DFT results

Ca2MgSbO6 (P2_1/c, #14); HSE06; computed least direct gap: 0.29 eV